First-principles data

[DFT-HSE06] Si dangling bond with three N back-bonds plus an added S atom near the interface between SiO2 and Si3N4, within non-crystalline Si3N4, 6.8 Å from interface no. 1 (remark: one site in one model; a metastable level; a lower structure may be missing; the passivant also bonds to other atoms; its rebonding leaves an atom further out short of a bond; this method missed its lab check): ε(+1/0) − E_VBM, a-Si3N4 = 2.63 eV, ε(0/-1) − E_VBM, a-Si3N4 = 1.90 eV